* Mg$_2$Cr$_3$MoTe$_8$ (space group R$\bar{3}$m, rhombohedral): r²SCAN+rVV10 bulk modulus B$_0$ 55 GPa
* MnCu2 (space group P-3m1): r2SCAN meta-GGA bulk modulus B$_0$ 124 GPa
* Cu$_3$FeGa$_2$Rh$_2$O$_9$ (space group P$\bar{6}$m2, hexagonal): r²SCAN+U bulk modulus B$_0$ 184 GPa
* CeFeAl$_3$Si (space group P2$_1$/m, monoclinic): r2SCAN meta-GGA bulk modulus B$_0$ 83 GPa